First-principles data

In₃Ge [I4/mmm, #139]; GGA-PBEsol (remark: doubtful: the cell and its end members may not have kept one structure); energy of mixing from In and Ge in the I4/mmm structure 21.92 meV/atom